DFT results

ordered In0.25Ga0.75Sb (Pm), tin substituting for gallium (site 2 of 3), 1 in 12 by DFT-LDA → calculated gap between the highest occupied and lowest unoccupied levels 0.000 eV
MnO6Pt3 (Cmmm) by AM05 (remark: not the ground state; doubtful: the moment doesn't fit the electron count, so bands are partly filled on this k-mesh) → calculated gap between the highest occupied and lowest unoccupied levels 0.000 eV
Al2As3Ga4Sb3 (P3m1) by r2SCAN+rVV10 → calculated gap between the highest occupied and lowest unoccupied levels 0.021 eV
Fr4IrO4 (C2/m), neutral oxygen monovacancy, 36-atom cell by HSE06 hybrid DFT (remark: not the ground state) → calculated gap between the highest occupied and lowest unoccupied levels 1.024 eV, net μ_spin per cell 10 μB, highest spin moment of any atom 1.426 μB
H2NiC2N4 (Pnnm), antimony substituting for nickel, 1 in 4 by HSE06 hybrid DFT → calculated gap between the highest occupied and lowest unoccupied levels 0.574 eV, net μ_spin per cell 5 μB, highest spin moment of any atom 1.703 μB
Sc2S3 (scandium(III) sulfide) (R-3), neutral scandium monovacancy (site 1 of 3), 30-atom cell by HSE06 hybrid DFT → calculated gap between the highest occupied and lowest unoccupied levels 0.000 eV
AlAs4In5P2 (P3m1), titanium substituting for indium (site 2 of 5), 5% Ti by HSE12s → calculated gap between the highest occupied and lowest unoccupied levels 1.031 eV, net μ_spin per cell 1 μB, highest spin moment of any atom 0.910 μB
vysotskite (palladium sulfide) (P4_2/m), cadmium substituting for palladium (site 2 of 3), 1 in 16 by DFT (PBEsol) → calculated gap between the highest occupied and lowest unoccupied levels 0.000 eV
Sb2SnTe4 (R-3m), bismuth substituting for tin, 1 in 4 by optB86b-vdW → calculated gap between the highest occupied and lowest unoccupied levels 0.000 eV
Pb2CdSnTe4 (P2/m) by SG4 → calculated gap between the highest occupied and lowest unoccupied levels 0.000 eV
CsIn3 (F222), lead substituting for indium (6-fold site), 1 in 18 by HSE06 hybrid DFT → calculated gap between the highest occupied and lowest unoccupied levels 0.000 eV
LaNO2Ti (P1), arsenic substituting for oxygen (site 6 of 8), 6.25% As by HSE06 hybrid DFT → calculated gap between the highest occupied and lowest unoccupied levels 1.108 eV, net μ_spin per cell 1 μB, highest spin moment of any atom 0.288 μB
HfZrSn2S8 (C2/m), Se substituting for S (next to 1 Hf, 1 Sn and 1 Zr), 1 in 16 by DFT-LDA → calculated gap between the highest occupied and lowest unoccupied levels 0.136 eV
ε-cobalt monosilicide, hafnium substituting for cobalt, 1 in 16 by optB86b-vdW → calculated gap between the highest occupied and lowest unoccupied levels 0.000 eV
ordered Sn0.1Ge0.3Si0.6 (Imm2), neutral germanium monovacancy (site 3 of 3), 30-atom cell by r2SCAN meta-GGA (remark: doubtful: a label or description may not fit the structure that was computed) → calculated gap between the highest occupied and lowest unoccupied levels 0.000 eV
Br3NbSe (P2/c), neutral niobium monovacancy, 40-atom cell by rVV10 → calculated gap between the highest occupied and lowest unoccupied levels 0.169 eV
As3Ga7P3Sb (Cm), neutral arsenic self-interstitial, 42-atom cell by DFT (PBEsol) → calculated gap between the highest occupied and lowest unoccupied levels 0.000 eV
BeMgP4Si2 (I-4), indium substituting for silicon (site 1 of 2), 1 in 10 by HSE06 hybrid DFT → calculated gap between the highest occupied and lowest unoccupied levels 0.000 eV, net μ_spin per cell 0.999 μB, highest spin moment of any atom 0.070 μB
AsCd2Sb3Sn2 (C2) by HSE06 hybrid DFT → calculated gap between the highest occupied and lowest unoccupied levels 0.177 eV
OsRuSiTi (F-43m), boron substituting for silicon, 1 in 8 by BEEF-vdW → calculated gap between the highest occupied and lowest unoccupied levels 0.000 eV
Al4As5In3Sb2 (Cm) by DFT-LDA → calculated gap between the highest occupied and lowest unoccupied levels 0.100 eV
Al4GaIn3N8 (P3m1), neutral gallium self-interstitial, 48-atom cell by r2SCAN+rVV10 → calculated gap between the highest occupied and lowest unoccupied levels 0.000 eV
MgMoF6 (C2/m), S substituting for F (site 1 of 2), 1 in 24 by PBE0 → calculated gap between the highest occupied and lowest unoccupied levels 3.113 eV, net μ_spin per cell 7 μB, highest spin moment of any atom 1.296 μB
wurtzite cadmium sulfide, iron substituting for cadmium, 1 in 18 by r2SCAN0 → calculated gap between the highest occupied and lowest unoccupied levels 2.974 eV, net μ_spin per cell 4 μB, highest spin moment of any atom 3.609 μB